Simulation summary

DFT-HSE06 gives S substituting for As (site 3 of 3) in In6AlPAs6 (space group Imm2) (1 in 12) (remark: doubtful: it includes the strain energy of another functional's geometry) an energy of substitution of 0.43 eV.

GAM gives the (110) surface of InAsO4 (space group I41/amd) (9.7 Å film) (remark: doubtful: it includes the strain energy of another functional's geometry) a surface energy per unit area of 0.53 J/m^2.